Computed values

monoclinic Cu$_2$B$_2$S$_3$Se (C2), (001) plane strained biaxially by +1% by LDA -> calculated direct band gap 1.527 eV
calcite-type magnesium carbonate, at 5 GPa by DD-r²SCANH -> calculated VBM–CBM gap 9.51 eV
hexagonal Sc$_4$SnN$_2$S (P$\bar{6}$m2) by PBEsol -> electronic DOS in a window of about ±0.2 eV centered on the Fermi energy 0.343 states/eV per atom, Hill-averaged shear modulus G$_H$ 92.50 GPa, Young's modulus (Voigt–Reuss–Hill average) 224.6 GPa, single-crystal elastic constant C11 255.2 GPa, single-crystal elastic constant C12 70.23 GPa, single-crystal elastic constant C13 67.23 GPa
orthorhombic Mo$_4$SiCN$_2$ (Pmm2) by optB88-vdW -> E$_f$ -0.21 eV/atom
cubic TiNbMo$_4$ (F$\bar{4}$3m) by LDA -> electronic DOS in a window of about ±0.2 eV centered on the Fermi energy 0.848 states/eV per atom
AgF₆Fr₂Ga (Fm-3m, cubic), -1.5% isotropic strain within the (111) plane by r2SCAN -> mean atomic volume 17.4 Å³ per atom
hexagonal Cu$_2$InGaO$_4$ (P$\bar{6}$m2) by MS0 (remark: doubtful: it includes the strain energy of another functional's geometry) -> E$_f$ -1.27 eV/atom
orthorhombic YAu$_4$In (Cmmm) by HSE06 -> mean atomic volume 19.7 Å³ per atom
monoclinic CaAgSn (C2) by rev-vdW-DF2 -> electronic DOS in a window of about ±0.4 eV centered on the Fermi energy 0.331 states/eV per atom
hexagonal Ru$_2$Si (P$\bar{6}$2m) by PBEsol -> electronic DOS in a window of about ±0.2 eV centered on the Fermi energy 0.761 states/eV per atom
infinite-layer SrCuO$_2$, +2.25% strain applied along the [100] axis by HSE06 -> calculated VBM–CBM gap 0.00 eV; vs lab value: unstrained SrCuO2 (phase not stated): optical gap = 1.8 eV (charge-transfer gap)
tetragonal Al$_4$Si (I4/m) by BLYP -> mean atomic volume 17.1 Å³ per atom